Simulation summary

HSE06 gives murdochite-type MnNi6O8 [Fm-3m, cubic] a calculated lowest direct bandgap of 3.87 eV, a crystal density of 6.17 g/cm^3 and an E_hull (compound itself excluded from the hull) of -7 meV/atom.
HSE06 gives CuAu-I AlGaAs2 a calculated lowest direct bandgap of 1.91 eV and a calculated band gap with SOC of 1.73 eV.